We ran r²SCAN molecular dynamics on the recoil ejection of Hf from the surface of m-HfO$_{2}$(-111) surface, modified from bare by replacing O with 2 Cl (3.1 nm⁻²) (kick along the outward normal to the Hf atom, which has 5 Hf-O and 1 Hf-Cl bonds to the surface and lies 2.63 Å below the highest atom, 1.31 nm² cell at 0 K, one trajectory after a recoil of 22.56 eV, the departing fragment being the kicked atoms with any ligands that hung on them, less any that have broken away) (remark: may be off, as the trajectory didn't conserve energy well) and found that its kinetic energy of the departing fragment along the normal (at 456.04 fs) is 0.56 eV.
We ran r²SCAN molecular dynamics on the recoil ejection of Zn from the surface of rearranged form of amorphous InGaZnO4 with OH, then modified (OH replaced by Cl: 3.4 per nm²) (kick along the outward normal to the Zn atom, which has 3 Zn-O and 1 Zn-Cl bonds to the surface and lies 1.79 Å below the highest atom, 1.16 nm² cell at 0 K, one trajectory after a recoil of 14.59 eV, the departing fragment being the kicked atoms with any ligands that hung on them, less any that have broken away) (remark: a learned potential made the glass) and found that its kinetic energy of the departing fragment along the normal (at 192.41 fs) is 1.23 eV.